With DFT (r2SCAN), we obtain for copper(III) fluoride (space group R-3c) a rms displacement along one axis at 298 K (Cu) of 0.065 Å and a rms displacement along one axis at 298 K (F) of 0.095 Å. With DFT (r2SCAN), we obtain for TiNiGe (space group Pnma) a highest mode slope of 3.5 cm-1/GPa, a highest mode Gruneisen parameter of 1.92, a least Gruneisen parameter of modes from 50 cm-1 of 1.2 and a bulk modulus of 171 GPa. With DFT (r2SCAN), we obtain for MoNdBO6 (space group P21/c) a strongest infrared line of 1383 cm-1, a strongest infrared line's intensity of 1382 km/mol, a total infrared intensity of 8670 km/mol and a highest polar longitudinal frequency of 1451 cm-1. With DFT (r2SCAN), we obtain for Bi6HfO8(PO4)2 (space group C2) (remark: signs depend on the cell's orientation) a Pockels coefficient (r12) of 0.35 pm/V and a Pockels coefficient (r63) of -0.30 pm/V. Calculations on conduction-band electrons in La2OTe2 (space group Ibam) with HSE06+SOC yield a Seebeck coefficient at 600 K (doping 1e+18 per cm³) of -453 μV/K, a Seebeck coefficient at 600 K (doping 1e+19 per cm³) of -265 μV/K and a Seebeck coefficient at 600 K (doping 1e+20 per cm³) of -102 μV/K. With DFT (r2SCAN), we obtain for Cs3Ta(O2)4 (space group I-42m) (at 300 K) a lattice thermal conductivity within one 100 nm grain (a) of 0.64 W/(m K), a lattice thermal conductivity within one 100 nm grain (b) of 0.64 W/(m K) and a lattice thermal conductivity within one 100 nm grain (c) of 0.69 W/(m K). With r2SCAN+rVV10, we obtain for Bi2OS2 (space group P4/nmm) (300 K) a lattice thermal conductivity (a) of 3.9 W/(m K), a lattice thermal conductivity (b) of 3.9 W/(m K) and a lattice thermal conductivity (c) of 0.95 W/(m K). Calculations on bismuth titanium niobate (space group P21) with DFT (r2SCAN) yield a rms displacement at 298 K (Nb, a) of 0.070 Å, a rms displacement at 298 K (Nb, b) of 0.067 Å, a rms displacement at 298 K (Nb, c) of 0.073 Å, a rms displacement at 298 K (O, a) of 0.092 Å, a rms displacement at 298 K (O, b) of 0.097 Å and a rms displacement at 298 K (O, c) of 0.100 Å.